We ran PBEsol on HSE06 geometries on Rh_Ga in IGZO (P2/m, #10) (Ga and Zn ordered in rows, charge 0, spin 1, about Cs symmetry, nucleus: In with 6 O at 2.16 to 2.24 Å, 3.67 Å from the atom with the most spin) and found that its quadrupole coupling eQVzz/h of ¹¹⁵In is 191 MHz and its net spin on the atom (in its Voronoi cell) is 0.001 electrons.

We ran HSE06 on the (Al_In–Mo_In) defect complex in bixbyite indium oxide (charge +2, spin 1/2, on the In site with 6 O at a mean 2.18 Å and the In site with 6 O at a mean 2.19 Å, about C1 symmetry, nucleus: In with 6 O at 2.15 to 2.42 Å, 3.43 Å from the atom with the most spin) and found that its quadrupole coupling eQVzz/h of ¹¹⁵In is 217 MHz, its field-gradient asymmetry η is 0.36, its net spin on the atom (in its Voronoi cell) is 0.002 electrons, its net s spin on the atom (in its PAW sphere) is 0.002 electrons and its net p spin on the atom (in its PAW sphere) is 0.001 electrons.